DFT results

formula & space group & case & method & remark & result & lab value \\
\hline
Sn2SSe & P21/m, #11 & freestanding sheet, 1 ML & GLLB-SC & - & calculated smallest direct gap 1.882 eV & - \\
SnSSe & P3m1, #156 & substitutional arsenic impurity at the sulfur site (site 2 of 2), sublattice concentration 1/8 & PBEsol+D3(BJ) & doubtful: it includes the strain energy of another functional's geometry & substitution energy 1.58 eV & - \\
δ-WN (11-20) surface & - & 10.0 Å thick & r2SCAN meta-GGA & - & density of states within about 0.2 eV of the Fermi level 0.403 states/eV per atom & - \\
AlIn2GaN4 & Pm & - & GGA-PBE & - & density 5.847 g/cm³; mean distance to the nearest neighbour 1.982 Å; lattice constant a 5.529 Å; lattice constant b 3.367 Å; lattice constant c 5.833 Å; β of the conventional cell 90.04 ° & - \\
NiIrSi2 (100) surface & Pmn21, #31 & 6.9 Å thick & GGA-PBEsol & - & surface energy 2.31 J/m² & - \\
Zn8Se2Te5S & Pm, #6 & - & GGA-PBE & - & volume 26.6 Å³ per atom & - \\
WMo2Si6 & C222, #21 & - & GGA-PBE & - & lattice constant a 4.620 Å; lattice constant b 7.996 Å; lattice constant c 6.625 Å; density 7.385 g/cm³; mean distance to the nearest neighbour 2.571 Å; shortest distance between two atoms 2.561 Å & - \\
HfTiSi2 & Pmn21, #31 & substitutional germanium impurity at the silicon site (next to 3 Hf, 2 Si and 4 Ti), sublattice concentration 1/16 & r2SCAN meta-GGA & - & density of states within about 0.4 eV of the Fermi level 0.318 states/eV per atom & - \\
Ta2WSi6 (001) surface & C222, #21 & 13.0 Å thick & GGA-PBEsol & - & mean distance to the nearest neighbour 2.542 Å; distance between the film's outermost nuclei 10.99 Å; shortest distance between two atoms 2.510 Å & - \\
ZrTiO4 (100) surface & I-4m2, #119 & 7.7 Å thick & HSE06 hybrid DFT & - & ionization potential 7.74 eV & - \\
Bi4S3Se3 & Pm, #6 & - & rVV10 & - & lattice constant a 11.49 Å; lattice constant b 4.136 Å; lattice constant c 11.69 Å & - \\
h-MgO & P63/mmc & (11-20) surface, 5.3 Å film & HSE06@PBE & - & electron affinity 2.14 eV & MgO (rocksalt, Fm-3m): electron affinity = 0.85 eV (300 K) \\
NiIr3 & Pm-3m & - & GGA-PBE & - & net moment 0.30 μB per atom & - \\
Cu2ZnO4 & Fddd & Cd substituting for Cu, 1 in 8 & PET-MAD-S 1.6 (machine-learned potential) & - & substitution energy 0.26 eV & - \\
GaBP2 & R3m, #160 & substitutional aluminum impurity at the gallium site, sublattice concentration 1/7 & DFT-LDA & - & lattice constant a 3.487 Å; lattice constant c 17.51 Å; mean distance from the doped site to its 4 nearest neighbours 2.266 Å; change in volume per atom 0.229 % & - \\
MgZnSn2O6 & R3, #146 & - & MACE-MPA-0 (machine-learned potential) & - & elastic constant C44 43.07 GPa; highest zone-centre vibration of the computed cell 595.8 cm⁻¹; Poisson's ratio (Hill average) 0.326; longitudinal speed of sound in a polycrystal 6.131 km/s; transverse speed of sound in a polycrystal 3.113 km/s; elastic Debye temperature 456.4 K & - \\
Ga2AlInO6 & R3, #146 & - & PBE+D3 & - & elastic Debye temperature 590.2 K & - \\
Li2VMoO4 (010) surface & C2/m, #12 & 4.1 Å thick & GGA-PBEsol & - & work function 3.09 eV & - \\
SrAl2Si2 (11-20) surface & P-3m1, #164 & 8.4 Å thick & GGA-PBEsol & - & mean distance to the nearest neighbour 2.600 Å; distance between the film's outermost nuclei 6.531 Å; shortest distance between two atoms 2.438 Å & - \\
SrNi2Ge2 & I4/mmm & (101) surface, 3.8 Å film & GGA-PBEsol & - & surface energy 1.16 J/m² & - \\
TiGeO4 & P-421m & (001) surface, 11.8 Å film & GGA-PBEsol & - & ionization potential 5.91 eV & - \\
brucite-type H2FeO2 & - & freestanding sheet, 3L & HSE06 hybrid DFT & - & ionization potential 2.48 eV & - \\
CdZn5O6 & P3m1, #156 & substitutional iron impurity at the zinc site (site 1 of 5), sublattice concentration 1/15 & HSE06 hybrid DFT & doubtful: the moment doesn't fit the electron count, so bands are partly filled on this k-mesh & calculated widest gap near the Fermi level 1.502 eV; calculated gap between filled and empty levels 0.000 eV; net spin moment of the cell 4.222 μB; largest spin moment on one atom 3.775 μB & - \\
AlTaO4 & C2/m & N substituting for O (site 1 of 4), 1 in 24 & GGA-PBEsol & - & lattice constant a 12.17 Å; lattice constant b 3.801 Å; lattice constant c 6.444 Å; mean distance from the doped site to its 3 nearest neighbours 1.994 Å; change in volume per atom 0.552 % & - \\